Simulation summary

With r2SCAN+rVV10, we obtain for MnFeS2 (space group P-4m2) a magnetisation of 0.15 T.